First-principles data

## gaseous isopropanol (iPrOH), C atom (bonded to 3 H and C; one of 2 alike), isolated molecule
PBEsol ΔSCF on r2SCAN+rVV10 geometries results
C 1s BE (vs. E_vac, one-point calibration to experiment): 290.59 eV
ΔBE(C 1s) vs. gas-phase CH4 (reference C bonded to 4 H): -0.25 eV